initially bare amorphous HfO₂ surface modified by 0.8 added HBr per nm², recoil ejection of OH from the surface, T = 0 K, supercell area 1.19 nm², one trajectory following a 8.44 eV outward normal recoil of the whole OH species, with its O atom 1.17 Å deeper than the topmost atom and 2 O–Hf bonds to the surface / r2SCAN molecular dynamics (remark: a learned potential made the glass) / Δz of OH at 62.64 fs: 3.52 Å / Δz of OH at 79.29 fs: 4.02 Å